First-principles data

r2SCAN meta-GGA gives ordered Ba₀.₅Sr₀.₅O₂ [P-1] a formation enthalpy of -2.1 eV per atom. r2SCAN+rVV10 predicts that Hg2In4Sn2SeS11 [C2/m] has a net spin moment of 0.0 Bohr magnetons per atom. r2SCAN0 gives BeAl₁₅Hf₇AsO₄₀ [P1] a density of 5.70 g/cm^3. G0W0 with spin-orbit coupling gives Fr₆AlSb₃ [P2₁/m] a theoretical band gap of 1.0 eV. DFT (PBEsol) predicts that Mo₂N₃ [Cmcm] has a formation enthalpy of -0.4 eV per atom. r2SCAN meta-GGA gives YFe₁₁Al [P4/nmm] an average surface energy γ_avg of the Wulff particle of 1.33 J/m², an area fraction of the dominant facet family in the Wulff shape of 56 %, a Wulff shape flatness of 2.42, an elongation of the equilibrium morphology of 1 and a formation energy ΔE_f for a 5 nm crystallite of 0.137 eV per atom. HSE06 hybrid DFT predicts that ScS₂ [Immm] has a theoretical direct band gap of 1.51 eV. HSE06 hybrid DFT predicts that LiAgAlBS₄ [I-4] has a theoretical direct band gap of 3.92 eV.